{"formula": "amorphous InGaZnO4 (cooled at 270 K/ps)", "case": "O atom (bonded to 1 In and 3 Zn; 3.78 Å from the defect) at an O vacancy (charge 0; the missing O was bonded to 2 In and 2 Zn; nearest metals Zn at 1.5 Å, Zn at 1.9 Å, In at 1.9 Å, In at 2.4 Å and Ga at 3.5 Å)", "xc": "DFT-r2SCAN", "remark": "not checked against measurements; a learned potential made the glass; with the core hole its sign may differ", "O 1s binding energy shift in the initial-state approximation, relative to the O mean in the pristine film [eV]": -0.10, "initial-state O 1s core-level binding energy shift relative to the same atom in the defect-free structure [eV]": -0.23}